Computed values

[rev-vdW-DF2] bare tetragonal SrTiO3(001), TiO2-ended, ordered monolayer of the sulfonic acid C8H18O3S (R-SO3H → RSO3* + H*, R = octyl, H* on a surface anion), 3.3 molecules per nm², 1 per cell (remark: this kind of calculation missed its lab check): molecular layer thickness, taken as the vertical distance from the uncoated surface's top atom to the layer's top atom, H not counted = 8.7 Å
[rev-vdW-DF2] adsorbate-free α-Al2O3(1-102), ordered monolayer of C6H6O (R-OH → RO* + H*, R = phenyl, H* on a surface anion), packing density 4.11 molecules/nm², 2 per supercell (remark: this kind of calculation missed its lab check): molecular layer thickness, taken as the vertical distance from the uncoated surface's top atom to the layer's top atom, H not counted = 4.6 Å
[rev-vdW-DF2] clean Pt(111), ordered monolayer of the amine C12H27N (R-NH2 → RNH2*, R = dodecyl), packing density 5 molecules/nm², 1 per supercell (remark: this kind of calculation missed its lab check): molecular layer thickness, taken as the vertical distance from the uncoated surface's top atom to the layer's top atom, H not counted = 15.2 Å
[rev-vdW-DF2] bare ZrN(100) surface, ordered monolayer of the thiol C4H10S (R-SH → RS* + ½ H2, R = butyl), packing density 3.82 molecules/nm², 2 per supercell (remark: this kind of calculation missed its lab check): molecular layer thickness, taken as the vertical distance from the uncoated surface's top atom to the layer's top atom, H not counted = 5.3 Å
[rev-vdW-DF2] bare GaN(10-10) surface, ordered monolayer of the carboxylic acid C12H25NO2 (R-COOH → RCOO* + H*, R = 11-aminoundecyl, H* on a surface anion), packing density 4.06 molecules/nm², 2 per supercell (remark: this kind of calculation missed its lab check): molecular layer thickness, taken as the vertical distance from the uncoated surface's top atom to the layer's top atom, H not counted = 13.6 Å
[rev-vdW-DF2] clean Ni(111), ordered monolayer of the carboxylic acid C12H24O3 (R-COOH → RCOO* + ½ H2, R = 11-hydroxyundecyl), packing density 3.85 molecules/nm², 1 per supercell (remark: this kind of calculation missed its lab check): molecular layer thickness, taken as the vertical distance from the uncoated surface's top atom to the layer's top atom, H not counted = 12.9 Å
[rev-vdW-DF2] bare RuO2(110) surface, ordered monolayer of the sulfonic acid C4H10O3S (R-SO3H → RSO3* + H*, R = butyl, H* on a surface anion), packing density 3.4 molecules/nm², 2 per supercell (remark: this kind of calculation missed its lab check; r2SCAN+rVV10's magnetism here may be an artefact; without spin, though the layer may be magnetic): molecular layer thickness, taken as the vertical distance from the uncoated surface's top atom to the layer's top atom, H not counted = 5.6 Å
[rev-vdW-DF2] clean Re(0001), ordered monolayer of the phosphonic acid C12H27O3P (R-PO(OH)2 → RPO3H* + ½ H2, R = dodecyl), packing density 4.36 molecules/nm², 2 per supercell (remark: this kind of calculation missed its lab check): molecular layer thickness, taken as the vertical distance from the uncoated surface's top atom to the layer's top atom, H not counted = 14.7 Å
[rev-vdW-DF2] bare (010) facet of the β polymorph of Ga2O3, ordered monolayer of the phosphonic acid C8H19O3P (R-PO(OH)2 → RPO3H* + H*, R = octyl, H* on a surface anion), packing density 1.46 molecules/nm², 1 per supercell (remark: this kind of calculation missed its lab check; protons moved, so the layer isn't quite the equation's product): molecular layer thickness, taken as the vertical distance from the uncoated surface's top atom to the layer's top atom, H not counted = 3.9 Å
[rev-vdW-DF2] clean Cu(100), ordered monolayer of the thiol C11H22S (R-SH → RS* + ½ H2, R = undec-10-enyl), packing density 3.94 molecules/nm², 1 per supercell (remark: this kind of calculation missed its lab check; without the metal adatoms that real thiolates bind): molecular layer thickness, taken as the vertical distance from the uncoated surface's top atom to the layer's top atom, H not counted = 11.2 Å
[rev-vdW-DF2] clean Mo(110), ordered monolayer of the sulfonic acid C6H6O3S (R-SO3H → RSO3* + ½ H2, R = phenyl), packing density 4.09 molecules/nm², 2 per supercell (remark: this kind of calculation missed its lab check): molecular layer thickness, taken as the vertical distance from the uncoated surface's top atom to the layer's top atom, H not counted = 7.2 Å
[rev-vdW-DF2] clean Pd(111), ordered monolayer of the phosphonic acid C6H7O3P (R-PO(OH)2 → RPO3H* + ½ H2, R = phenyl), packing density 5.09 molecules/nm², 2 per supercell (remark: this kind of calculation missed its lab check; r2SCAN+rVV10's magnetism here may be an artefact; without spin, though the layer may be magnetic): molecular layer thickness, taken as the vertical distance from the uncoated surface's top atom to the layer's top atom, H not counted = 7.3 Å
[rev-vdW-DF2] bare Co(0001), ordered monolayer of the thiol C11H25NS (R-SH → RS* + ½ H2, R = 11-aminoundecyl), 5.44 molecules per nm², 2 per cell (remark: this kind of calculation missed its lab check): molecular layer thickness, taken as the vertical distance from the uncoated surface's top atom to the layer's top atom, H not counted = 16.0 Å
[rev-vdW-DF2] hydroxylated monoclinic ZrO2(-111), with 4.5 bridging OH per nm², ordered monolayer of the silanetriol C12H28O3Si (O-H* + R-Si(OH)3 → O-Si(OH)2R* + H2O, R = dodecyl), 2.25 molecules per nm², 1 per cell (remark: this kind of calculation missed its lab check; the silanes aren't cross-linked; protons moved, so the layer isn't quite the equation's product; includes a rearrangement of the surface): molecular layer thickness, taken as the vertical distance from the uncoated surface's top atom to the layer's top atom, H not counted = 7.9 Å
[rev-vdW-DF2] clean Rh(111), ordered monolayer of the alkyne C10H18 (R-C≡CH → RCC* + ½ H2, R = octyl), packing density 4.02 molecules/nm², 1 per supercell (remark: this kind of calculation missed its lab check): molecular layer thickness, taken as the vertical distance from the uncoated surface's top atom to the layer's top atom, H not counted = 9.0 Å